First-principles data

Compound, Space group, Case, Theory, Remark, Substitution energy [eV]
rhombohedral Hf2V3Rh, No. 166, "Y_Hf, 1 in 8", HSE06, doubtful: it includes the strain energy of another functional's geometry, 1.49
hexagonal Pd6Sn2Te, No. 189, "Pb_Pd (13-fold site), 1 in 18", PBEsol, doubtful, 1.80
trigonal Sn5Te7, No. 164, "Sb_Sn (site 2 of 3), 1 in 15", r²SCAN+rVV10, -, 0.33
hexagonal CaCo3Ga2, No. 191, "Ti_Ca, 1 in 6", SOGGA, doubtful: it includes the strain energy of another functional's geometry, 0.11
Ir4Ni, R-3m, "Cu substituting for Ni, 1 in 7", r2SCAN, -, 0.06
tetragonal LaYSbO2, No. 107, "C_O, 1 in 10", r2SCAN, -, 9.12
hexagonal Ti5Si3, -, "Ag_Ti (8-fold site), 1 in 30", PET-MAD-S 1.6 (machine-learned potential), -, 2.50
monoclinic Pb5SnS2Te4, No. 6, "Bi_Pb (site 3 of 5), 1 in 10", r²SCAN+rVV10, -, 1.20
tetragonal TiIrRhIn, No. 119, "Sn_In, 1 in 8", PET-MAD-S 1.6 (machine-learned potential), -, -0.01
monoclinic Sr4GaBi, No. 15, "In_Bi, 1 in 4", PET-OMat-S (machine-learned potential), -, 1.18
Hf7C3, R-3m, "Ta substituting for Hf (site 4 of 4), 1 in 28", MS0, doubtful: it includes the strain energy of another functional's geometry, 0.41
B20 NiSi, No. 198, "Cu_Si, 1 in 16", mBEEF, doubtful: it includes the strain energy of another functional's geometry, -1.15
WC-type MoC, -, "Li_Mo, 1 in 18", LDA, doubtful: it includes the strain energy of another functional's geometry, 3.91
orthorhombic Sr4PdZn3, No. 25, "Ga_Zn (site 3 of 3), 1 in 12", PBEsol, -, -0.43
cubic FrCrN2, No. 227, "Mo_Cr, 1 in 8", r2SCAN, doubtful, -0.40
1T-HfTe2, P-3m1, "Ag substituting for Hf, 1 in 9", HSE06+D3(BJ), -, 3.91